Formula  System  Theory  Remark  ¹⁷O quadrupolar coupling constant C_Q [MHz]
a-InGaZnO (In:Ga:Zn = 1:1:2)  O atom (bonded to 1 In, 1 Ga and 1 Zn at 1.88 to 2.15 Å), pristine, quenched model 3  r2SCAN with semicore states  such values missed their lab check; a learned potential made the glass  3.91
amorphous InGaZnO4 (cooled at 3 K/ps)  O atom (bonded to 2 In and 1 Ga at 1.85 to 2.14 Å), defect-free, quenched sample 5  r2SCAN with semicore states  such values missed their lab check; a learned potential made the glass; the sign means little, as η is near 1  5.32
a-InGaZnO (In:Ga:Zn = 2:1:3)  O atom (bonded to 2 In and 2 Zn; 3.01 Å from the defect) at interstitial H (charge -1; as a hydroxyl; nearest metals In at 2.5 Å, Zn at 2.7 Å, In at 2.8 Å, In at 2.8 Å and In at 3.1 Å)  HSE06 on r2SCAN geometries  such values missed their lab check; a learned potential made the glass; it may ionize in a larger cell; metals trap two of the electrons, and in HSE06 such forms are almost never as stable as charge +1; includes a lasting rearrangement of the glass  3.68
amorphous In-Zn-O with In:Zn = 1:1  O atom (bonded to 4 In; 2.92 Å from the defect) at interstitial H (charge -1; as H on metal; nearest metals Zn at 1.7 Å, In at 1.8 Å, Zn at 2.5 Å, In at 2.8 Å and Zn at 3.3 Å)  LAK on r2SCAN geometries  such values missed their lab check; a learned potential made the glass; usually not the lowest form at this charge  1.84